Computed values

## Co1 Ge3 La1 (I4mm)
r2SCAN+rVV10 results
bulk elastic modulus: 107 GPa